Task: estimate the rev-vdW-DF2//r²SCAN+rVV10 result for bis(ethylcyclopentadienyl)ruthenium adsorbed on a full inhibitor layer of (diethylamino)trimethylsilane (bound by SiMe3(NEt2) + H* → SiC3H9* + C4H11N; 0.7 per nm²) on methylated amorphous SiO2 (a model of SiOCH), with 2.8 Si-CH3 and 1.4 OH per nm² (1.45 nm² cell) (remark: not checked against measurements; one patch of a glass that a learned potential made; the slab may have a lower form).
Answer: molecular adsorption energy (negative if bound) -0.72 eV